Computed values

Ca2Pd3O5 (P4_2/nmc, No. 137) by HSE06 => calculated E_g 1.97 eV
Al12O17 (P6_3/mmc, No. 194) by HSE06 => calculated E_g 4.48 eV
Ba32Ti7SiN32 (P1, No. 1) by r2SCANh => calculated E_g 1.85 eV
K2Mo6N9 (P-62m, No. 189) by r2SCAN => calculated E_g 0.00 eV
Zn2SnGeN4 (Pmn2_1, No. 31) by r2SCAN+rVV10 => calculated E_g 1.01 eV
B2AsP (Pna2_1, No. 33) by DD-RSH-CAM with spin-orbit coupling => calculated E_g 1.77 eV
Cd4Zn12Se15 (I-43m) by HSE06 => calculated E_g 2.68 eV
Na3SrBiO5 (C2/m, No. 12) by HSE06 => calculated E_g 2.98 eV
AuAlTe2 (I-42d) by HSE06 => calculated E_g 1.16 eV
CaY2O4 (Pnma) by r2SCAN => calculated E_g 4.07 eV
Ca3CdZnAs2S2 (R-3m, No. 166) by DD-RSH-CAM with spin-orbit coupling => calculated E_g 1.74 eV
Ta6Ru6SiTe23 (Cm, No. 8) by r2SCAN => calculated E_g 0.00 eV
BeAl2O4 (beryllium aluminium oxide) (Fd-3m, No. 227) by HSE06 => calculated E_g 8.70 eV; vs experimental value: BeAl2O4 (Pnma): band gap 9.0 eV (approximate value)
CsAlTe2 (I-42d, No. 122) by HSE06 => calculated E_g 2.98 eV
UVO3(AsO4)(SeO4) (P-1) by HSE06 => calculated E_g 3.43 eV
Na3Al3Sb4 (I-43d, No. 220) by HSE06 => calculated E_g 0.98 eV
anatase-type zirconium(IV) oxide (I4_1/amd, No. 141) by r2SCAN0 => calculated E_g 6.76 eV; vs experimental value: ZrO2 (phase not stated): band gap 5.8 eV
KYbP2O7·2H2O (P2_1/c, No. 14) by r2SCAN => calculated E_g 1.01 eV
Ag2Zn3SiO6 (P31m, No. 157) by HSE06 => calculated E_g 1.48 eV
Cs2B12H12 (caesium dodecaborate) (Fm-3, No. 202) by HSE06 => calculated E_g 6.47 eV
kyanite-type Al2GeO5, start: r²SCAN by GW (G0W0@r2SCAN) => calculated E_g 7.44 eV
NaSr2(O2)3 (P42/mnm) by r2SCAN => calculated E_g 0.00 eV
TiMo2In2C2 (P3m1, No. 156) by r2SCAN => calculated E_g 0.00 eV
PbCdBr4 (I4_1/a, No. 88) by HSE06 => calculated E_g 4.24 eV